## orthorhombic Au₄CoGa (Cmmm)
DFT (r2SCAN) results
bulk modulus: 142 GPa

## orthorhombic Sr₂Cu₂CdGe₃ (Amm2)
DFT-PBEsol results
bulk modulus: 62 GPa

## tetragonal CaAuZn₃ (I4mm)
DFT (r2SCAN) results
bulk modulus: 70 GPa

## tetragonal ordered TaPtAl₀.₅In₀.₅ (P4̄m2)
DFT (LDA) results
bulk modulus: 192 GPa

## trigonal ordered InP₀.₅As₀.₅ (P3m1)
PET-MAD-S 1.6 (machine-learned potential) results
bulk modulus: 60 GPa

## cubic LiLuNiSi (F4̄3m)
MACE-MPA-0 (machine-learned potential) results
bulk modulus: 120 GPa

## monoclinic ordered Ba₂AuSb₀.₅P₀.₅ (P2/m)
DFT (r2SCAN) results
bulk modulus: 25 GPa

## rhombohedral ordered Zr₀.₅Ti₀.₅PdSi (R3m)
DFT (r2SCAN) results
bulk modulus: 153 GPa

## monoclinic Ni₃Ag₇ (C2/m)
PET-OMat-S (machine-learned potential) results
bulk modulus: 109 GPa

## tetragonal ZrV₂N (P4/nmm)
PET-OMat-S (machine-learned potential) results
bulk modulus: 192 GPa

## orthorhombic Lu₃NbO₇ (Pnma)
hybrid DFT (HSE06) results
bulk modulus: 145 GPa

## orthorhombic RuCo₃Ni₂ (Amm2)
DFT-PBEsol results
bulk modulus: 250 GPa

## monoclinic YCuS₂ (C2/m), on the lattice of YCuSe2
DFT (r2SCAN) results
bulk modulus: 36 GPa

## tetragonal Ni₃Ag₂Cu₂ (I4mm)
EAM (force field) results
bulk modulus: 112 GPa

## tetragonal NbPd (P4/nmm)
PET-MAD-S 1.6 (machine-learned potential) results
bulk modulus: 178 GPa

## monoclinic ordered NaAl₀.₅Ga₀.₅S₂ (C2)
DFT-PBEsol results
bulk modulus: 30 GPa